Computed values

Calculations on a Ga atom (bonded to 5 O; 3.17 Å from the defect) at interstitial H (charge -1; as a hydroxyl; nearest metals Ga at 2.3 Å, Ga at 2.6 Å, Ga at 2.7 Å, Zn at 3.0 Å and Ga at 3.2 Å) in amorphous GaZnO_x (Ga/Zn = 5/1) with HSE06 on r2SCAN geometries (remark: such values missed their lab check; a learned potential made the glass; metals trap two of the electrons; includes a lasting rearrangement of the glass) yield a quadrupole interaction constant C_Q of the ⁷¹Ga nucleus of 23.8 MHz.

With LAK on r2SCAN geometries, we obtain for a Ga atom (bonded to 4 O; to 5 O without the defect; 2.42 Å from the defect) at an O vacancy (charge +2; the missing O was bonded to 1 In, 2 Ga and 1 Zn; nearest metals In at 2.1 Å, Zn at 2.3 Å, Ga at 2.4 Å, Ga at 2.4 Å and In at 2.8 Å) in amorphous phase of In-Ga-Zn-O with 1:3:2 cation stoichiometry (remark: such values missed their lab check; a learned potential made the glass) a quadrupole interaction constant C_Q of the ⁷¹Ga nucleus of -11.3 MHz.

With LAK on r2SCAN geometries, we obtain for a Ga atom (bonded to 4 O; 3.60 Å from the defect) at interstitial H (charge -1; as H on metal; nearest metals Ga at 1.6 Å, Ga at 2.5 Å, Ga at 3.0 Å, Ga at 3.2 Å and Ga at 3.3 Å) in amorphous Ga₂O₃ (remark: such values missed their lab check; a learned potential made the glass; usually not the lowest form at this charge; includes a lasting rearrangement of the glass) a quadrupole interaction constant C_Q of the ⁷¹Ga nucleus of 9.1 MHz.

Calculations on a Ga atom (neighbours O at 1.80, 1.85, 1.88 and 1.90 Å; nearest metal Zn at 3.07 Å; 2.41 Å from the defect) at interstitial H (charge +1; as a hydroxyl; nearest metals Ga at 2.4 Å, Zn at 2.4 Å, Zn at 2.5 Å, Ga at 2.6 Å and Zn at 2.7 Å) in amorphous GaZnO_x (Ga/Zn = 1/5) with LAK on r2SCAN geometries (remark: such values missed their lab check; a learned potential made the glass) yield a quadrupole interaction constant C_Q of the ⁷¹Ga nucleus of -14.1 MHz and an electric field gradient asymmetry parameter of 0.86.

With r2SCAN meta-GGA, we obtain for a Ga atom (bonded to 5 O at 1.86 to 2.08 Å) (the lower in coupling of 2 such) in amorphous In-Ga oxide (In:Ga = 2:1) (defect-free, quenched sample 4) (remark: such values missed their lab check; a learned potential made the glass) a quadrupole interaction constant C_Q of the ⁷¹Ga nucleus of -25.1 MHz and an electric field gradient asymmetry parameter of 0.63.

With r2SCAN meta-GGA, we obtain for a Ga atom (bonded to 6 O; 3.90 Å from the defect) at an O vacancy holding one H (charge -1; as H on metal; the missing O was bonded to 1 In, 2 Ga and 1 Zn; nearest metals Ga at 1.8 Å, In at 1.9 Å, Ga at 2.3 Å, Zn at 2.3 Å and Ga at 3.5 Å) in amorphous phase of In-Ga-Zn-O with 3:2:1 cation stoichiometry (remark: such values missed their lab check; a learned potential made the glass; metals trap two of the electrons, and in HSE06 such forms are almost never as stable as charge +1) a quadrupole interaction constant C_Q of the ⁷¹Ga nucleus of 16.3 MHz and an electric field gradient asymmetry parameter of 0.79.

With HSE06 on r2SCAN geometries, we obtain for a Ga atom (bonded to 4 O; to 5 O without the defect; 2.68 Å from the defect) at interstitial H (charge +1; as a hydroxyl; nearest metals Ga at 2.4 Å, Ga at 2.7 Å, Ga at 2.7 Å, Ga at 3.4 Å and In at 3.5 Å) in amorphous phase of In-Ga-Zn-O with 2:3:1 cation stoichiometry (remark: such values missed their lab check; a learned potential made the glass) a quadrupole interaction constant C_Q of the ⁷¹Ga nucleus of 24.0 MHz.

Calculations on a Ga atom (bonded to 5 O at 1.85 to 2.00 Å) in amorphous phase of In-Ga-Zn-O with 3:1:1 cation stoichiometry (pristine, quenched model 7) with r2SCAN meta-GGA (remark: such values missed their lab check; a learned potential made the glass) yield a quadrupole interaction constant C_Q of the ⁷¹Ga nucleus of -24.5 MHz and an electric field gradient asymmetry parameter of 0.81.

Calculations on a Ga atom (bonded to 5 O at 1.84 to 2.02 Å) in amorphous GaZnO_x (Ga/Zn = 2/1) (pristine, quenched model 7) with HSE06 on r2SCAN geometries (remark: such values missed their lab check; a learned potential made the glass) yield a quadrupole interaction constant C_Q of the ⁷¹Ga nucleus of -18.0 MHz.

With HSE06 on r2SCAN geometries, we obtain for a Ga atom (bonded to 4 O; 3.40 Å from the defect) at an O vacancy holding one H (charge -1; as H on metal; the missing O was bonded to 2 Ga and 1 Zn; nearest metals Zn at 1.8 Å, Ga at 1.9 Å, Ga at 2.1 Å, Zn at 2.7 Å and Ga at 3.4 Å) in amorphous GaZnO_x (Ga/Zn = 1/2) (remark: such values missed their lab check; a learned potential made the glass; metals trap two of the electrons, and in HSE06 such forms are almost never as stable as charge +1) a quadrupole interaction constant C_Q of the ⁷¹Ga nucleus of -12.5 MHz.

Calculations on a Ga atom (bonded to 5 O; 2.50 Å from the defect) at interstitial H (charge -1; as a hydroxyl; nearest metals Ga at 2.5 Å, Ga at 2.5 Å, Ga at 2.6 Å, Ga at 2.6 Å and Ga at 3.0 Å) in amorphous InGaO_x (In/Ga = 1/5) with HSE06 on r2SCAN geometries (remark: such values missed their lab check; a learned potential made the glass; metals trap two of the electrons, and in HSE06 such forms are almost never as stable as charge +1) yield a quadrupole interaction constant C_Q of the ⁷¹Ga nucleus of 19.4 MHz.

With HSE06 on r2SCAN geometries, we obtain for a Ga atom (with a share of the trapped electrons; neighbours O at 1.85, 1.89 and 1.96 Å; nearest metal In at 2.63 Å; 1.43 Å from the defect) at an O vacancy (charge 0; the missing O was bonded to 1 In and 2 Ga; nearest metals Ga at 1.4 Å, In at 1.9 Å, Ga at 2.2 Å, In at 3.6 Å and Ga at 3.7 Å) in amorphous InGaO_x (In/Ga = 1/1) (remark: such values missed their lab check; a learned potential made the glass) a quadrupole interaction constant C_Q of the ⁷¹Ga nucleus of 24.5 MHz and an electric field gradient asymmetry parameter of 0.60.

With LAK on r2SCAN geometries, we obtain for a Ga atom (bonded to 5 O; 2.79 Å from the defect) at an O vacancy (charge +2; the missing O was bonded to 1 In and 2 Ga; nearest metals In at 2.4 Å, Ga at 2.5 Å, Ga at 2.6 Å, Ga at 2.8 Å and Ga at 3.2 Å) in amorphous InGaO_x (In/Ga = 1/2) (remark: such values missed their lab check; a learned potential made the glass; includes a lasting rearrangement of the glass) a quadrupole interaction constant C_Q of the ⁷¹Ga nucleus of -20.7 MHz.

Calculations on a Ga atom (neighbours O at 1.91, 1.95, 2.00 and 2.06 Å; H at 1.67 Å; nearest metal Zn at 2.90 Å; 1.67 Å from the defect) at an O vacancy holding two H (charge +2; as one H on metal and a hydroxyl; the missing O was bonded to 1 In, 1 Ga and 1 Zn; nearest metals Zn at 1.9 Å, Ga at 2.1 Å, In at 2.9 Å, Ga at 3.3 Å and Ga at 3.3 Å) in amorphous In-Ga-Zn oxide (In:Ga:Zn = 1:2:1) with LAK on r2SCAN geometries (remark: such values missed their lab check; a learned potential made the glass) yield a quadrupole interaction constant C_Q of the ⁷¹Ga nucleus of -9.4 MHz and an electric field gradient asymmetry parameter of 0.46.

Calculations on a Ga atom (bonded to 4 O; 3.68 Å from the defect) at an O vacancy holding one H (charge -1; as H on metal; the missing O was bonded to 2 In, 1 Ga and 1 Zn; nearest metals In at 1.7 Å, Ga at 2.0 Å, In at 2.4 Å, Zn at 2.7 Å and Zn at 3.4 Å) in low-density amorphous structure of InGaZnO₄ at 4.75 grams per cubic centimetre with LAK on r2SCAN geometries (remark: such values missed their lab check; a learned potential made the glass; it may ionize in a larger cell; metals trap two of the electrons, and in HSE06 such forms are almost never as stable as charge +1) yield a quadrupole interaction constant C_Q of the ⁷¹Ga nucleus of 21.8 MHz.

Calculations on a Ga atom (bonded to 4 O; 3.65 Å from the defect) at an O vacancy holding one H (charge -1; as H on metal; the missing O was bonded to 1 In and 3 Zn; nearest metals Zn at 1.7 Å, Zn at 1.9 Å, Zn at 2.0 Å, In at 2.4 Å and Zn at 3.6 Å) in amorphous phase of In-Ga-Zn-O with 1:1:4 cation stoichiometry with LAK on r2SCAN geometries (remark: such values missed their lab check; a learned potential made the glass; it may ionize in a larger cell; metals trap two of the electrons, and in HSE06 such forms are almost never as stable as charge +1; includes a lasting rearrangement of the glass) yield a quadrupole interaction constant C_Q of the ⁷¹Ga nucleus of 9.2 MHz.

Calculations on a Ga atom (bonded to 4 O; 3.73 Å from the defect) at interstitial H (charge -1; as a hydroxyl; nearest metals In at 2.5 Å, Ga at 2.7 Å, In at 2.8 Å, In at 2.8 Å and In at 3.1 Å) in amorphous In-Ga oxide (In:Ga = 3:1) with HSE06 on r2SCAN geometries (remark: such values missed their lab check; a learned potential made the glass; metals trap two of the electrons, and in HSE06 such forms are almost never as stable as charge +1) yield a quadrupole interaction constant C_Q of the ⁷¹Ga nucleus of -12.6 MHz.

Calculations on a Ga atom (bonded to 4 O; 3.24 Å from the defect) at an O vacancy (charge +2; the missing O was bonded to 2 Ga and 1 Zn; nearest metals Ga at 2.0 Å, Zn at 2.5 Å, Zn at 3.1 Å, Ga at 3.2 Å and Zn at 3.4 Å) in amorphous In-Ga-Zn oxide (In:Ga:Zn = 1:3:6) with HSE06 on r2SCAN geometries (remark: such values missed their lab check; a learned potential made the glass; includes a lasting rearrangement of the glass) yield a quadrupole interaction constant C_Q of the ⁷¹Ga nucleus of 18.3 MHz.

With HSE06 on r2SCAN geometries, we obtain for a Ga atom (bonded to 4 O; 3.45 Å from the defect) at interstitial H (charge +1; as a hydroxyl; nearest metals Zn at 2.4 Å, Zn at 2.4 Å, Zn at 2.6 Å, Ga at 2.7 Å and Zn at 2.7 Å) in amorphous GaZnO_x (Ga/Zn = 1/1) (remark: such values missed their lab check; a learned potential made the glass; includes a lasting rearrangement of the glass) a quadrupole interaction constant C_Q of the ⁷¹Ga nucleus of -21.3 MHz.

Calculations on a Ga atom (with a share of the trapped electrons; neighbours O at 1.84, 1.96 and 2.04 Å; nearest metal In at 2.66 Å; 1.62 Å from the defect) at an O vacancy with one H 3.4 Å away (charge -1; as H on metal; the missing O was bonded to 3 In and 1 Zn; the metals nearest to the vacant site are Ga at 1.6 Å, In at 1.7 Å, In at 2.4 Å, Zn at 3.0 Å and In at 3.6 Å) in amorphous phase of In-Ga-Zn-O with 2:1:1 cation stoichiometry with HSE06 on r2SCAN geometries (remark: such values missed their lab check; a learned potential made the glass; metals trap two of the electrons, and in HSE06 such forms are almost never as stable as charge +1) yield a quadrupole interaction constant C_Q of the ⁷¹Ga nucleus of -26.5 MHz and an electric field gradient asymmetry parameter of 0.78.

With r2SCAN meta-GGA, we obtain for a Ga atom (bonded to 4 O; 3.52 Å from the defect) at an O vacancy holding two H (charge +2; as one H on metal and a hydroxyl; the missing O was bonded to 2 In and 1 Zn; nearest metals In at 1.8 Å, Zn at 2.5 Å, Zn at 2.7 Å, In at 2.8 Å and Zn at 3.2 Å) in amorphous phase of In-Ga-Zn-O with 2:1:2 cation stoichiometry (remark: such values missed their lab check; a learned potential made the glass; the structure isn't a minimum in HSE06; includes a lasting rearrangement of the glass) a quadrupole interaction constant C_Q of the ⁷¹Ga nucleus of 14.7 MHz and an electric field gradient asymmetry parameter of 0.15.

With LAK on r2SCAN geometries, we obtain for a Ga atom (bonded to 5 O; to 6 O without the defect; 3.25 Å from the defect) at an O vacancy holding one H (charge -1; as H on metal; the missing O was bonded to 1 In, 2 Ga and 1 Zn; nearest metals Zn at 2.1 Å, In at 2.2 Å, Ga at 2.2 Å, Ga at 2.8 Å and Zn at 3.1 Å) in amorphous In-Ga-Zn oxide (In:Ga:Zn = 1:4:1) (remark: such values missed their lab check; a learned potential made the glass; it may ionize in a larger cell; metals trap two of the electrons, and in HSE06 such forms are almost never as stable as charge +1) a quadrupole interaction constant C_Q of the ⁷¹Ga nucleus of 17.7 MHz.